Simulation summary

With DFT-r2SCAN, we obtain for HfC in No. 186 (-1.5% biaxial strain parallel to (0001)) (remark: doubtful) a total (electronic + ionic) dielectric constant of 18.0. Calculations on W2MoCrN4 in No. 8 with PET-OMat-S (machine-learned potential) yield an E_form of -0.40 eV atom⁻¹. Calculations on TaWCo3Cu in No. 160 (-0.5% biaxial strain parallel to (0001)) with EAM (force field) yield an E(ε) − E(0) of 0.682 meV per atom and an average in-plane stress (σ_xx + σ_yy)/2 (tensile > 0) of -1.661 GPa. Measurements on LaAgOS (P4/nmm) find a density of 6.3 g/cm³ (directly measured, not from X-ray cell, measured density). With DFT-PBEsol, we obtain for LaAgOS in No. 156 a calculated density of 5.717 g cm⁻³, an average nearest-neighbor distance of 2.393 Å, a unit-cell parameter a of 4.135 Å, a cell length c of 5.784 Å and a ⟨d⟩ from the S site to its 3 NNs of 2.399 Å. With DFT-r2SCAN, we obtain for BaSrHfZrO6 in No. 10 (under 2 GPa) an effective mass of electrons of 0.53 m_e. Calculations on AgCuAu2Sn2 in No. 63 (+1.2% biaxial strain parallel to (001)) with DFT-PBE yield a density of states within about 0.4 eV of the Fermi energy of 0.352 states/eV per atom and an average in-plane stress (σ_xx + σ_yy)/2 (tensile > 0) of 1.169 GPa. Measurements on Co (Fm-3m) find a = 3.545 Å (α, fcc, above 422 C) and a density of 8.8 g/cm³ (fcc, 298 K). Calculations on beta-Co with DFT-PBEsol yield a unit-cell parameter a of 3.465 Å, a calculated density of 9.407 g cm⁻³ and an average nearest-neighbor distance of 2.450 Å. With WC, we obtain for RuIr2Co in No. 12 (-0.8% biaxial strain parallel to (001)) a density of states within about 0.2 eV of the Fermi energy of 1.168 states/eV per atom, a ⟨v_F⟩ of 4.174 10⁵ m/s, a spin polarization ratio near the Fermi energy of -4.33 % and a maximum local spin moment of 1.092 μB.